Calculated properties

Formula  Case  Functional  Remark  Thermodynamic threshold (T = 0 K) [eV]
the gas-phase dissociative ionization e⁻ + YHCl2 → YHCl + Cl⁺ + 2 e⁻  -  r2SCAN-D4//ωB97X-D3(BJ)  not checked against measurements  18.38
gas-phase dissociative ionization e⁻ + Si(OMe)2(OiPr) → Si(OMe)2⁺ + OiPr + 2 e⁻  -  PBE0-D3(BJ)//ωB97X-D3(BJ)  not checked against measurements  11.29
SiH⁻ formation through loss of neutral CF3 in DEA to gaseous SiH(CF3)  -  B2GP-PLYP-D3(BJ)//ωB97X-D3(BJ)  not checked against measurements  1.79
appearance of I⁺ from gaseous CBrI3 under electron impact (co-products: CBrI2 + 2 e⁻)  -  PBE0-D3(BJ)//ωB97X-D3(BJ)  -  11.88
dissociative electron ionisation of an isolated RuH(PF3)4 molecule into Ru(PF3)4⁺, atomic hydrogen and 2 outgoing electrons  -  ωB97M-V//ωB97X-D3(BJ)  not checked against measurements  10.18
LaBr2⁻ formation through loss of neutral NH2 in DEA to gaseous LaBr2(NH2)  -  PBE0-D3(BJ)//ωB97X-D3(BJ)  not checked against measurements  2.92
gas-phase ion-pair formation e⁻ + Mo(O)Et → MoO⁻ + C2H5⁺ + e⁻  -  ωB97M-V//ωB97X-D3(BJ)  not checked against measurements; a ground state's spin is unsure  9.51
gas-phase ion-pair dissociation e⁻ + SiF(OH)3 → Si(OH)3⁺ + F⁻ + e⁻  -  r2SCAN-D4//ωB97X-D3(BJ)  not checked against measurements  10.41
gas-phase dissociative electron attachment e⁻ + GaMe2(CH2SiMe3) → GaMe(CH2SiMe3)⁻ + CH3  -  ωB97M-V//ωB97X-D3(BJ)  not checked against measurements  2.06
appearance of Br⁺ from gaseous SiBr3I under electron impact (co-products: SiBr2I + 2 e⁻)  -  ωB97M-V//ωB97X-D3(BJ)  not checked against measurements  15.40
gas-phase dissociative ionization e⁻ + EtNH2 → CH3CHNH2⁺ + H + 2 e⁻  parent molecule: ethylamine  r2SCAN-D4//ωB97X-D3(BJ)  -  9.43
gas-phase dissociative electron attachment e⁻ + IrCp(OH2) → Ir(OH2) + Cp⁻  -  ωB97M-V//ωB97X-D3(BJ)  not checked against measurements; includes a large, rough spin-orbit shift; a ground state's spin is unsure  1.66
gas-phase dissociative ionization e⁻ + InH(OMe)2 → In(OMe)2⁺ + H + 2 e⁻  -  PBE0-D3(BJ)//ωB97X-D3(BJ)  not checked against measurements  10.15
dissociative electron ionisation of an isolated SbCl2Br molecule into SbClBr⁺, atomic chlorine and 2 outgoing electrons  -  CCSD(T)//ωB97X-D3(BJ)  not checked against measurements  11.49
dissociative (e,2e) ionization of gas-phase SeH(NH2) to NH2⁺ and neutral SeH  -  r2SCAN-D4//ωB97X-D3(BJ)  not checked against measurements  13.28
gas-phase ion-pair formation e⁻ + GeCp(OH) → GeCp⁺ + OH⁻ + e⁻  -  ωB97M-V//ωB97X-D3(BJ)  not checked against measurements  7.59
production of OH⁻ plus YI2 by dissociative attachment of a free electron to vapor-phase YI2(OH)  -  r2SCAN-D4//ωB97X-D3(BJ)  not checked against measurements  3.94
dissociative (e,2e) ionization of gas-phase Ni(CO)(PF3) to PF3⁺ and neutral Ni(CO)  -  ωB97M-V//ωB97X-D3(BJ)  not checked against measurements  12.93
dissociative (e,2e) ionization of gas-phase NiCl2(AsH3) to AsH3⁺ and neutral NiCl2  -  PBE0-D3(BJ)//ωB97X-D3(BJ)  not checked against measurements  10.38
polar dissociation of an isolated Co(C2H4)2 molecule to Co(C2H4)⁻ and C2H4⁺ by electron impact  -  CCSD(T)//ωB97X-D3(BJ)  not checked against measurements; a ground state's spin is unsure  11.87
gas-phase dissociative electron attachment e⁻ + Ta(NtBu)Br2 → TaBr2⁻ + NtBu  -  ωB97M-V//ωB97X-D3(BJ)  not checked against measurements; a ground state's spin is unsure  4.28
gas-phase DEA reaction BH3(AsH3) + e⁻ → BH2(AsH3) + H⁻  -  r2SCAN-D4//ωB97X-D3(BJ)  not checked against measurements  3.15
the gas-phase dissociative ionization e⁻ + Si(GeH3)F3 → SiF3 + GeH3⁺ + 2 e⁻  -  ωB97M-V//ωB97X-D3(BJ)  not checked against measurements  11.31
AlCl2⁻ formation through loss of neutral SiCl3 in DEA to gaseous Al(SiCl3)Cl2  -  CCSD(T)//ωB97X-D3(BJ)  not checked against measurements  0.71